Calculations on the removal of one surface atom as NH3(g) on β-Si3N4(10-10) with 4.5 NH2 and 4.5 NH per nm², after adsorbing 4.5 HF per nm² (1.32 nm² cell) with r2SCAN+rVV10 (remark: not checked against measurements; an upper bound) yield an energy of removal at the most favourable site found, using surface ligands where any are needed of 0.52 eV. With r2SCAN, we obtain for an atom of boron in place of silicon at the coincidence boundary between Si-terminated (111) NiSi$_{2}$ and Ta-terminated (0001) TaN of the WC structure type (one solute atom per 0.88 nm², matched at 7:12 surface cells, rotated by 10.9°, TaN strained by -1% and -1%) (remark: not checked against measurements; an idealized interface, with no sites tried inside the TaN; the host has moments that may be an artifact; the conductor would break within itself first) an energy to move a solute from a substitutional site in bulk NiSi$_{2}$ to the NiSi$_{2}$ fracture surface (negative if bound) of -0.25 eV. With DD-RSH-CAM, we obtain for the palladium interstitial in wurtzite cadmium sulphide a d$_{min}$(Pd–S), q = +2 of 2.65 angstrom, a d$_{min}$(Pd–S), q = +1 of 2.40 angstrom and a d$_{min}$(Pd–S), q = 0 of 2.49 angstrom. With ωB97M-V without VV10//ωB97X-D3(BJ), we obtain for gaseous Sb(OH)(OiPr)2 (name: hydroxodiisopropoxoantimony) (remark: not checked against measurements) an α$_{iso}$ (static, electronic) of 18.8 Å3. Calculations on the surface reaction CCCC(CF$_{2}$)O* → CCCC(CF)O* + F* over θ-CuAl$_{2}$(101) (Al/Cu termination) with harmonic transition-state theory on r2SCAN+rVV10//rev-vdW-DF2 (remark: the same calculation in rev-vdW-DF2 missed its lab check on barriers; the surface itself rearranges) yield a log10 of the forward rate coefficient in s⁻¹ at 200 °C of 9.7, a log10 of the forward rate coefficient in s⁻¹ at 300 °C of 10.2, a log10 of the forward rate coefficient in s⁻¹ at 400 °C of 10.5 and a log10 of the reverse rate constant in s⁻¹ at 300 °C, per site at unit coverages of -3.3. With r2SCAN, we obtain for a cadmium–tellurium divacancy in zinc-blende cadmium telluride in F$\bar{4}$3m (charge 0) a ⟨q$_{Bader}$⟩ over 3 Te atoms at 3.3 Å from the defect centre of -0.53 e, a ⟨q$_{Bader}$⟩ over 3 Cd atoms at 4.2 Å from the defect centre of 0.57 e, a ⟨q$_{Bader}$⟩ over 6 Cd atoms at 4.8 Å from the defect centre of 0.58 e, a ⟨q$_{Bader}$⟩ over 3 Cd atoms at 5.7 Å from the defect centre of 0.59 e and a Bader charge of one Te atom 5.9 Å from the defect center of -0.59 e. With PBEsol ΔSCF on r2SCAN+rVV10 geometries, we obtain for a surface W atom (bonded to 10 W, and to Cl of the adsorbate; 0.1 Å above the adsorbate-free surface's top heavy atom; one of 4 alike) beside intact adsorbed TaCl5 on bare W(110) (coverage 0.88 per nm²) (remark: its lab check passed, but had no case like this; partly dissociated, with a bond stretched by over 18%; at best metastable, as a reacted form is lower) a W 4f7/2 binding energy (referenced to the Fermi level, calibrated to one measured line) of 31.30 eV and a tungsten 4f7/2 core-electron binding energy shift (ΔCEBE) from the same level in the substrate of -0.09 eV. With binary-encounter-Bethe (BEB) theory on G0W0 levels//ωB97X-D3(BJ), we obtain for gaseous GeFI (name: fluoroiodogermylene) (remark: not checked against measurements) an electron-impact ionisation rate coefficient for Maxwellian electrons at kT = 2 eV of 4.5e-16 m³/s, an electron-impact ionisation rate coefficient for Maxwellian electrons at kT = 3 eV of 3.3e-15 m³/s, an electron-impact ionisation rate coefficient for Maxwellian electrons at kT = 5 eV of 1.9e-14 m³/s and an electron-impact ionisation rate coefficient for Maxwellian electrons at kT = 10 eV of 8.3e-14 m³/s. With B3LYP-D4/C-PCM, we obtain for Si(OSiH$_{3}$)(CH$_{3}$)$_{2}$–OSiH$_{3}$ + F⁻(aq) (Si–O cleavage, low-k OSG cluster model) (3 further explicit waters, etchant at 1 mol/L, associative path) (remark: this method missed its lab check) a ΔG at 25 °C from the lower to the upper of the two points defining the ωB97M-V barrier of 98.6 kJ mol⁻¹. With binary-encounter-Bethe (BEB) theory on G0W0 levels//ωB97X-D3(BJ), we obtain for gaseous BrCN (name: cyanogen bromide) (remark: not checked against measurements) a total ionisation cross section σ$_{ion}$ for 100 eV electrons of 6.67 Å², a total ionisation cross section σ$_{ion}$ for 200 eV electrons of 5.30 Å², a total ionisation cross section σ$_{ion}$ for 500 eV electrons of 3.11 Å² and a total ionisation cross section σ$_{ion}$ for 1000 eV electrons of 1.88 Å². With DD-PBE0 on HSE06 geometries, we obtain for Co on Zr's site in monoclinic ZrO2 in P21/c (charge -2, spin 3/2, about C1 symmetry, nucleus: O with 2 Zr at 1.99 to 2.07 Å and 1 Co at 2.10 Å, 2.1 Å from the atom with the most spin) an isotropic part of the ¹⁷O hyperfine tensor of -12.8 MHz, an electron–nuclear dipolar coupling constant T for ¹⁷O (A∥ = A$_{iso}$ + 2T) of -2.33 MHz, a C$_{Q}$(¹⁷O) of -1.38 MHz and an atomic spin population (Voronoi partitioning) of 0.031 electrons. Calculations on H$_{2}$O$_{2}$ adsorbed on the clean GaAs(110) surface (coverage 0.74 per nm², intact) with ωB97M-V//r2SCAN+rVV10 (remark: the same calculation in r2SCAN+rVV10 missed its lab check; at best metastable, as a reacted form is lower in r2SCAN+rVV10) yield an adsorption energy (negative if bound) of -0.85 eV. With PW6B95-D3(BJ)//ωB97X-D3(BJ), we obtain for the reactant complex of the gas-phase protolysis Sc(MeCp)3 + HCOOH → Sc(HCOO)(MeCp)2 + MeCpH (singlet; MeCpH: 1-methylcyclopentadiene) (remark: not checked against measurements) a relative enthalpy at 298 K (vs. separated reactants) of -46.8 kJ mol⁻¹. With LAK on r2SCAN geometries, we obtain for an O atom (bonded to 1 Ga and 2 Zn; 2.36 Å from the defect) at interstitial H (charge -1; as a hydroxyl; nearest metals Zn at 2.4 Å, Zn at 2.4 Å, Zn at 2.6 Å, Zn at 2.7 Å and Zn at 3.2 Å) in gallium zinc oxide (amorphous, 1 Ga per 1 Zn) (remark: such values missed their lab check; a learned potential made the glass; metals trap two of the electrons; includes a lasting rearrangement of the glass) a NQCC C_Q for ¹⁷O of 4.15 MHz. With harmonic transition-state theory on rev-vdW-DF2, we obtain for the loss of one H atom from adsorbed HCOOH to the Ru(0001) surface, leaving COOH* and H*, at a fluorine precoverage of 11.8 atoms per nm² (1.02 nm² cell) (remark: this method missed its lab check on clean surfaces' barriers) a log10 of the forward rate coefficient in s⁻¹ at 200 °C of -3.1, a log10 of the forward rate coefficient in s⁻¹ at 300 °C of -0.4, a log10 of the forward rate coefficient in s⁻¹ at 400 °C of 1.4 and a log10 of the reverse rate constant in s⁻¹ at 300 °C, per site at unit coverages of 8.2. With r2SCAN, we obtain for nitrogen trapped by the titanium vacancy in hexagonal TiB$_{2}$ (titanium diboride) in P6/mmm (N next to 2 B, including the vacancy's formation, N taken from NH3 with release of H2, removed Ti referred to the pure element) (remark: not checked against measurements) an E$_{sol}$ (no ZPE) of 8.98 eV and a ZPE-corrected solution energy of 8.55 eV. Calculations on Ir on In's site in bixbyite In2O3 in Ia-3 (S6-symmetric In site, charge +1, 1 unpaired electron, no free-carrier scattering, 1e20 defects/cm³) with r2SCAN + T-matrix and Boltzmann transport (remark: this method missed its lab check on dopants that give free carriers; leaves out scattering by the defect's spin or reorientation) yield a LTC at room temperature with the defect modelled solely by its mass difference ΔM of 12.5 W m⁻¹ K⁻¹. Calculations on the reaction Mo(cyclo[CCHCHCHCH])(Cp)* → Mo(Cp)* + cyclo[CCHCHCHCH]* on Mo(111) with optB88-vdW//rev-vdW-DF2 (remark: the same calculation in rev-vdW-DF2 missed its lab check; an adsorbate's ring lies on the surface, and has nearly left its metal; the barrier may be far too high, as the path may not begin at the reactant's lowest pose) yield an activation energy (E$_{a}$) relative to the adsorbed reactant state of 0.93 eV. Calculations on H interstitial adjacent to the As-terminated GaAs(001)/Al$_{2}$O$_{3}$ interface (2.4 Å into the GaAs from interface 2, the lower As-terminated (001) face of GaAs against Al2O3, bonded to 1 As at charge +1, bonded to 1 Ga at charge -1) with HSE06 (remark: one site in one model; one charge is only metastable; its depth differs with its charge; this method missed its lab check) yield a defect transition level (+1/0) above E$_{V}$ of GaAs of 2.14 eV, a thermodynamic transition level (+1/0), energy below the conduction band edge of GaAs of -0.89 eV, a (+1/0) charge transition level above the VBM of amorphous Al$_{2}$O$_{3}$ of 5.80 eV and an E$_{C}$ − E$_{t}$ (+1/0, a-Al$_{2}$O$_{3}$) of -0.36 eV. With LC-ωPBE-D3(BJ)/SMD//B3LYP-D4, we obtain for Hf–O bond cleavage in Hf(OH)$_{3}$-OHf(OH)$_{3}$ (a cluster model of HfO$_{2}$) by F⁻ in aqueous solution (4 further explicit waters, etchant at 1 mol/L, a path on which the metal first binds the new group) (remark: this method missed its lab check; the metal has fewer neighbors than in many solids, so may react far more easily than its film; the metal may hold too few waters; ωB97M-V's barriers on metals are below measured ones; forms with a further bridge, which can be much lower, were left out) a Gibbs free energy barrier at 25 °C (largest rise from the reactants or any preceding minimum) of 59.3 kJ mol⁻¹ and a base-10 logarithm of the per-bond Eyring rate in s⁻¹ at 25 °C and an etchant concentration of 1 mol L⁻¹ of 2.4. Calculations on a Si vacancy (charge -1; spin moment 1 μB; 7.7 Å into the Si0.5Ge0.5 from the interface; nearest its centre are Ge at 2.0 Å, Si at 2.0 Å and Ge at 2.1 Å) in a stack of pseudomorphic Si0.5Ge0.5 on Si(001) with PBEsol on HSE06 geometries (remark: atoms' shifts narrowly missed their lab check; one small model of the interface) yield an initial-state Ge 2p binding energy shift due to the defect, for a single atom 3.9 Å from the defect centre of -0.24 eV and an initial-state Ge 2p binding energy shift due to the defect, for a single atom 4.4 Å from the defect centre of -0.18 eV. Calculations on one F atom replacing one O atom in amorphous Ga-Zn oxide (Ga:Zn atomic ratio 2:1) (at an O site originally bonded to Ga at 1.81 Å, Ga at 1.88 Å, Zn at 1.99 Å) with DD-PBE0 (remark: a learned potential made the glass; not checked against measurements; one site in one model; one of its charges may have a lower form; includes a lasting rearrangement of the glass) yield a (-/+) charge transition level below the CBM of 0.40 eV. Calculations on the reaction Si2Cl6* → 2 SiCl3* on Si-terminated C54-TiSi2(111) precovered with 3.3 (Cp) per nm² (1.82 nm² cell) with harmonic transition-state theory on optB88-vdW//rev-vdW-DF2 (remark: the same calculation in rev-vdW-DF2 missed its lab check on clean surfaces' barriers; only an estimate, as no saddle converged; may be too fast, as any rise to the separated fragments isn't counted) yield a log10 of the forward rate coefficient in s⁻¹ at 200 °C of -8.6, a log10 of the forward rate coefficient in s⁻¹ at 300 °C of -4.6, a log10 of the forward rate coefficient in s⁻¹ at 400 °C of -1.7 and a common logarithm of the reaction probability per surface collision from the gas phase at 300 °C, layer blocking not included of -14.9. Calculations on Me-amd adsorbed on Co/Si-terminated CoSi2(110) (Me-amd: N,N'-dimethylacetamidinate) with rev-vdW-DF2 (remark: this method missed its lab check) yield a formation energy taking CH$_{4}$(g), NH$_{3}$(g) and H$_{2}$(g) as reference states of 2.67 eV. Calculations on the rearranged defect that replaces one Al with N in OsAl in Pm-3m with PBEsol (remark: not checked against measurements; may not be converged with the cell's size; may depend on the cell's size; probably only metastable against splitting into two defects) yield a formation energy relative to that of off-center N on Al's site of 0.01 eV. With rev-vdW-DF2 on r2SCAN+rVV10 geometries, we obtain for one Kr atom in amorphous MgAl2O4 (at one cell's bottleneck, centred 0.8 Å from the nearest atom of the undisturbed glass, closest contact Kr to Al 2.43 Å) (remark: not checked against measurements; a learned potential made the glass; bonds of the glass change; a lower path may be missing) a permeation barrier (highest point on the lowest-barrier path through the glass, relative to the free gas) of 5.90 eV and an E$_{TS}$ − E$_{min}$ for diffusion (TS: highest point of the easiest path through the glass, min: lowest-energy site) of 3.00 eV. With r2SCAN-D4/SMD//B3LYP-D4 with 12 explicit outer waters, we obtain for the reaction [MoOF(OH)$_{3}$(H$_{2}$O)]⁻(aq) + HF(aq) ⇌ [MoOF$_{2}$(OH)$_{2}$]⁻(aq) + 2 H$_{2}$O (remark: not checked against measurements, and ωB97M-V/SMD's mean absolute error on binding constants is 2.5 log units) a common logarithm of the reaction equilibrium constant at 25 °C of 2.3. Calculations on CH$_{2}$OH/Ir(211) (methylcyclopentadienyl precoverage 1.6 nm⁻²) (1.82 nm² cell) with rev-vdW-DF2 (remark: this method missed its lab check on clean surfaces; an adsorbed state may be short-lived; the clean surface's cell may differ in width) yield a change in E$_{ads}$ with respect to the pristine surface (positive = less strongly bound) of 0.24 eV. Calculations on random substitution of tantalum by tin in cubic Ta (tantalum metal) in Im$\bar{3}$m (3.0 per 100 lattice sites, atoms at rest, averaged over directions) with LDA + Kubo-Greenwood on PBEsol geometries yield a ρ$_{0}$ of 19.7 micro-ohm cm and a ratio of residual resistivity ρ$_{0}$ to defect content of 6.6 μΩ cm per % of sites. With one-shot HSE06 on r2SCAN+rVV10 orbitals and geometries, we obtain for an m-HfO$_{2}$ ($\bar{1}$11) slab in vacuum (P21/c, 6 cation layers) (with 2 H2O taken up on each face, doped with 2 N for O and 1 O vacancy per 44 Å² cell, dopants in the outermost cation layer) (remark: the same calculation in r2SCAN+rVV10 missed its lab check) a segregation energy E$_{seg}$ relative to the slab center (negative = favorable) of -1.987 eV per N. With HSE06, we obtain for a chlorine atom occupying a carbon lattice site complexed with the nitrogen interstitial in 4H-silicon carbide (4H polytype, charge -1, spin 1/2, on the hexagonal site of C, about Cs symmetry, nucleus: C with 4 Si at 1.88 to 1.89 Å, 3.54 Å from the atom with the most spin, mean of 2 alike) a carbon-13 contact hyperfine coupling of 23.3 MHz, an anisotropic ¹³C HFC A$_{aniso}$ (A∥ = A$_{iso}$ + 2A_aniso) of 0.24 MHz, an atomic spin population (Voronoi partitioning) of 0.005 electrons and a s-projected spin magnetization within the atom's PAW sphere of 0.003 electrons. With transition-state theory on HSE06-D3(BJ)//r2SCAN+rVV10, we obtain for the etch step PF3(g) → F (on 1 Al) + PF2 (on 1 O) (PF3 breaking its P-F bond) on amorphous Al$_{2}$O$_{3}$ with no adsorbates or capping groups (1.11 nm² cell) (remark: not checked against measurements; one patch of a glass that a learned potential made) a log10 of the elementary-step rate per free surface site in s⁻¹ from the gas at p = 1 Torr and T = 600 °C of 4.4, a decadic logarithm of the barrier-crossing rate constant in s⁻¹ from the adsorbed state at 25 °C of 11.1, a decadic logarithm of the barrier-crossing rate constant in s⁻¹ from the adsorbed state at 250 °C of 11.7 and a decadic logarithm of the barrier-crossing rate constant in s⁻¹ from the adsorbed state at 600 °C of 12.1.